DFT results

Task: estimate the r2SCAN+rVV10 result for bismuth selenoiodide (BiSeI) [No. 156].
Answer: interlayer sliding barrier 1.05 meV/Å²

Q: What does VASP (PBEsol) give for beryllium-doped Si–10% Ge alloy grown at 850 °C with a dopant concentration of 10^20.2 cm⁻³ (remark: in holes, at the solubility limit)?
A: The log₁₀ of the upper limit on doping in cm⁻³ is 16.76.

Task: estimate the r2SCAN+rVV10 result for a (113) slab of TaWMo [No. 42].
Answer: surface energy σ 3.5 J m⁻²

Task: estimate the r2SCAN+rVV10 result for Lu<sub>2</sub>CCl<sub>2</sub> [No. 166].
Answer: interlayer sliding barrier 1.12 meV/Å²

Q: What does r2SCAN give for Hf4Hg4N3 [P-6m2]?
A: The volume per atom is 17 Å3/atom.

Task: estimate the ΔSCF with r2SCAN (spin-purified singlet) result for h-BN strained by (+2%, +2%) with C substituting for B at (0,0) and for N at (-1,-2).
Answer: ZPL 2.425 eV

Q: What does r2SCAN give for interstitial H in CaYPd6 [Pmma]?
A: The binding energy E<sub>b</sub> of one inserted H atom is 0.55 eV, the volume change on inserting one H atom is 2.7 Å^3 and the M<sub>tot</sub>(host cell + one H atom) − M<sub>tot</sub>(host cell) is 0.00 μB.

Q: What does HSE06+D3 give for CuSbI [R-3m]?
A: The volume per atom is 28 Å3/atom.